First-principles data

According to LDA, Ta5As2P3 (space group P-6m2) has a volume of 15.9 Å³/atom.
According to r2SCAN, Hf2N2Se (space group P-3m1) has a lowest optical phonon at the zone centre (negative if imaginary) of 113.9 cm⁻¹, a mean electronic relative permittivity of 8.659, a long-wavelength refractive index (mean over directions) of 2.943 and a birefringence (extraordinary less ordinary index) of 0.109.
According to PBEsol, rhombohedral Al7As4Sb3 (space group R3m, No. 160) has a transverse speed of sound in a polycrystal of 2.917 km/s and an elastic Debye temperature of 328.4 K.
At the HISS level, orthorhombic dicobalt carbide (space group Pnnm, No. 58) shows a density of states within about 0.2 eV of the Fermi level of 0.434 states/eV per atom.